{"compound": "SiSe2", "space_group": "Pa-3", "system": "on the lattice of SiS2", "method": "DFT-r2SCAN", "density of states within about 0.4 eV of the Fermi energy [states/eV per atom]": 0.198}
{"compound": "B1 gallium antimonide", "method": "PET-MAD-S 1.6 (machine-learned potential)", "ΔE (vs. Pm-3m phase) [meV per atom]": -212.7}
{"compound": "MnWSn", "space_group": "P63/mmc", "system": "on the lattice of MnFeSn", "method": "DFT (LDA)", "density of states within about 0.2 eV of the Fermi energy [states/eV per atom]": 0.643, "spin polarization near the Fermi level [%]": 0.67, "maximum atom-resolved spin moment [μ_B]": 2.031}
{"compound": "cubic PbTiO3", "space_group": "Pm-3m", "system": "started as Pm-3m", "method": "DFT-PBE", "lowest Γ-point phonon frequency excluding acoustic modes (imaginary reported as negative) [cm^-1]": -183.6, "one-third of the trace of the high-frequency dielectric tensor": 8.545, "experiment": "PbTiO3 (P4mm): electronic permittivity 6.25"}